DFT results

r2SCAN+rVV10 run on Ag6V2O7 [R-3] finished: mass density = 6.40 g/cc, E_compound − E_competing phases = 76 meV/atom, cohesive energy Ec = 4.49 eV atom⁻¹
r2SCAN+D4 run on O2H4I3Cl [Pm] finished: total magnetic moment per atom = 0.00 μB per atom
r2SCAN meta-GGA run on LiScTi3O8 [R3m] finished: mass density = 3.50 g/cc, E_compound − E_competing phases = 107 meV/atom, cohesive energy Ec = 6.48 eV atom⁻¹
r2SCAN+D4 run on C2H6O2S [Cmcm] finished: mass density = 1.56 g/cc, E_compound − E_competing phases = 150 meV/atom
r2SCAN+rVV10 run on Cs2Sr9Te9 [I4/mmm] finished: volume per atom = 43.2 Å3/atom
DFT (PBEsol) run on La2PdPtGe4Si2 [P4mm] finished: volume per atom = 19.1 Å3/atom
r2SCAN meta-GGA run on RbZnBr3 [Pm-3m] finished: mass density = 4.48 g/cc, E_compound − E_competing phases = 102 meV/atom, cohesive energy Ec = 2.60 eV atom⁻¹
DFT (PBE) run on VBrCl2 [C2/m] finished: maximum local magnetic moment = 1.76 Bohr magnetons, μ0M = 0.19 T, magnitude of the spin polarization at the Fermi level = 100 %, energetic preference for ferromagnetism over the lowest-lying alternative ordering = 0.0 meV per magnetic atom